Computed values

Crystal	Space group	Theory	Remark	Formation energy referenced to the P-4m2 phases of Ga2NAs and Al2NAs [meV/atom]
AlGaNAs	Pmm2, #25	DFT-r2SCAN	doubtful: it includes the strain energy of another functional's geometry	-9.391